Calculated properties

DFT-HSE06 run on Ag4P2S7 [C2/c] finished: theoretical Eg = 2.9 eV
DFT-r2SCAN run on HfWRe [I4mm], (110) surface finished: work function φ = 4.4 eV
r2SCAN+U+rVV10 run on orthorhombic CaVO3 finished: net spin moment = 0.0 μB per atom
DFT-r2SCAN run on Ba2MoN3(010) surface [Cmce] (remark: on (010), C next to Ba, H to Ba and N) finished: dissociation barrier of adsorbed CH4 (r2SCAN) = 0.88 eV, r2SCAN CH4(g) dissociative chemisorption barrier = 0.719 eV, r²SCAN transition state energy for dissociative chemisorption of CH4 = 0.72 eV